crystal; space group; case; theory; remark; result
hexagonal U2Ni3Al; P6_3/mmc, #194; -; DFT-r2SCAN; -; "density of states within about 0.4 eV of the Fermi energy 1.141 states/eV per atom; spin polarisation near the Fermi level 14.34 %; maximum spin magnetic moment on a single atom 1.281 Bohr magnetons"
Sn6GeSi5; P3m1; -; DFT-HSE06; doubtful: it includes the strain energy of another functional's geometry; enthalpy of formation 0.16 eV per atom
monoclinic Lu3ScGe4; Cm, #8; (010)-plane biaxial strain: -2%; DFT-r2SCAN; -; "cell parameter a 8.074 Å; b 7.783 Å; length of lattice vector c 5.462 Å; volumetric mass density 8.959 g/cm^3; mean distance to the closest neighbouring atom 2.712 Å; shortest Ge–X distance (X in the first shell) 2.635 Å"
tetragonal Sr2CaPBi; P4/mmm, #123; -; WC; doubtful: it includes the strain energy of another functional's geometry; enthalpy of formation -0.96 eV per atom
tetragonal Ba5Sn; P4/mmm, #123; in the Ba5Ga lattice; DFT-PBEsol; -; B0 12 GPa
cubic Ti3GaC; Pm-3m, #221; -; DFT-HSE06; -; enthalpy of formation -0.73 eV per atom
tetragonal ZrCoAs; P4/nmm, #129; -; PET-OMat-S (machine-learned potential); -; enthalpy of formation -0.28 eV per atom
tetragonal V3NbMn2; P4/mmm, #123; -; DFT-r2SCAN; -; B0 221 GPa
monoclinic MgCu2SiSSe3; Cm, #8; -; PET-MAD-S 1.6 (machine-learned potential); -; enthalpy of formation -0.70 eV per atom
tetragonal CaAuCd3; I4mm, #107; -; DFT-r2SCAN; -; density of states within about 0.2 eV of the Fermi energy 0.463 states/eV per atom
WFe2Pt; I-4m2; -; DFT-PBEsol; without LO-TO splitting; highest-frequency Γ mode without LO–TO splitting 255 cm⁻¹
VW3S3Se5; P3m1; -; DFT (LDA); -; net magnetization 0.04 μB/atom